Calculations on gaseous AuCl(PMe3)⁻ (doublet, in loosely held pieces, anion of: chloro(trimethylphosphine)gold) with ωB97X-D3(BJ) (remark: the ion is at best metastable) yield an Au partial atomic charge (Hirshfeld) of -0.32 e, a Cl partial atomic charge (Hirshfeld) of -0.50 e, a Hirshfeld spin population ρ_spin(Au) of 0.81 and a Hirshfeld spin population ρ_spin(Cl) of 0.15. Calculations on gaseous Au(CNMe) (name: (methyl isocyanide)gold) with ωB97X-D3(BJ) yield an Au partial atomic charge (Hirshfeld) of -0.16 e, a Hirshfeld charge on the methyl isocyanide ligand of 0.16 e, a Hirshfeld spin population ρ_spin(Au) of 0.90 and a Hirshfeld spin population on the methyl isocyanide ligand of 0.10. With ωB97X-D3(BJ), we obtain for gaseous AuF3 (name: gold trifluoride) an Au partial atomic charge (Hirshfeld) of 0.82 e, a lowest Hirshfeld partial charge on any F atom of -0.31 e and a most positive F net atomic charge by Hirshfeld partitioning of -0.20 e. Calculations on gaseous AuMe(PF3)⁻ (doublet, anion of: methyl(trifluorophosphine)gold) with ωB97X-D3(BJ) yield an Au partial atomic charge (Hirshfeld) of 0.03 e, a charge on the methyl ligand from Hirshfeld population analysis of -0.38 e, a net Hirshfeld charge of the PF3 fragment of -0.65 e, a Hirshfeld spin population ρ_spin(Au) of 0.07, a Hirshfeld spin population on CH₃ of 0.03 and a Hirshfeld spin population on the trifluorophosphine ligand of 0.90. Calculations on gaseous Au(NH3) (name: amminegold) with ωB97X-D3(BJ) yield an Au partial atomic charge (Hirshfeld) of -0.19 e, a Hirshfeld charge on the NH3 ligand of 0.19 e, a Hirshfeld spin population ρ_spin(Au) of 0.87 and a Hirshfeld spin on the ammonia ligand of 0.13. Calculations on gaseous AuMe(CO)⁻ (doublet, anion of: carbonyl(methyl)gold) with ωB97X-D3(BJ) yield an Au partial atomic charge (Hirshfeld) of -0.02 e, a charge on the methyl ligand from Hirshfeld population analysis of -0.43 e, a CO ligand charge (Hirshfeld) of -0.56 e, a Hirshfeld spin population ρ_spin(Au) of 0.17, a Hirshfeld spin population on CH₃ of 0.05 and a Hirshfeld spin population of the CO ligand of 0.78. With ωB97X-D3(BJ), we obtain for gaseous AuMe(N2)⁻ (doublet, anion of: (dinitrogen)(methyl)gold) an Au partial atomic charge (Hirshfeld) of 0.01 e, a charge on the methyl ligand from Hirshfeld population analysis of -0.40 e, a Hirshfeld charge on the dinitrogen ligand of -0.61 e, a Hirshfeld spin population ρ_spin(Au) of 0.10, a Hirshfeld spin population on CH₃ of 0.05 and a Hirshfeld spin population on the dinitrogen ligand of 0.85. With ωB97X-D3(BJ), we obtain for gaseous AuF (name: gold monofluoride) an Au partial atomic charge (Hirshfeld) of 0.36 e and a F partial atomic charge (Hirshfeld) of -0.36 e. With ωB97X-D3(BJ), we obtain for gaseous AuO (name: gold monoxide) an Au partial atomic charge (Hirshfeld) of 0.28 e, an O partial atomic charge (Hirshfeld) of -0.28 e, a Hirshfeld spin population ρ_spin(Au) of 0.05 and a Hirshfeld spin population ρ_spin(O) of 0.95. Calculations on gaseous AuS⁻ (singlet, anion of: gold monosulfide) with ωB97X-D3(BJ) yield an Au partial atomic charge (Hirshfeld) of -0.24 e and a S partial atomic charge (Hirshfeld) of -0.76 e. Calculations on gaseous AuF⁺ (doublet, cation of: gold monofluoride) with ωB97X-D3(BJ) yield an Au partial atomic charge (Hirshfeld) of 1.13 e, a F partial atomic charge (Hirshfeld) of -0.13 e, a Hirshfeld spin population ρ_spin(Au) of 0.67 and a Hirshfeld spin population ρ_spin(F) of 0.33.